Calculated properties

formula & system & functional & remark & result \\
\hline
In$_{2}$O$_{3}$ in the amorphous state & In atom (bonded to 5 O and 1 H; to 5 O without the defect; 2.25 Å from the defect) at an O vacancy holding one H (charge +1; as H on metal; the missing O was bonded to 4 In; nearest metals In at 1.8 Å, In at 2.6 Å, In at 2.6 Å, In at 3.6 Å and In at 3.6 Å) & r2SCAN & not checked against measurements; a learned potential made the glass; includes a lasting rearrangement of the glass; without the cell's charged background, about 0.2 eV higher per unit of positive charge; with the core hole its sign may differ & initial-state In 1s binding-energy shift (relative to its element's mean in the defect-free film) 0.26 eV; initial-state In 1s binding-energy shift (relative to the same atom without the defect) -0.02 eV \\
amorphous indium gallium zinc oxide with an atomic ratio of In:Ga:Zn = 2:1:2 & O atom (bonded to 2 In, 1 Ga and 1 Zn; 2.90 Å from the defect) at an O vacancy holding one H (charge +1; as H on metal; the missing O was bonded to 3 In and 1 Ga; nearest metals Ga at 1.8 Å, In at 2.4 Å, In at 2.5 Å, In at 2.5 Å and Ga at 3.6 Å) & r2SCAN & such values missed their lab check; a learned potential made the glass & quadrupole coupling C_Q of ¹⁷O 2.89 MHz; field-gradient asymmetry η 0.44 \\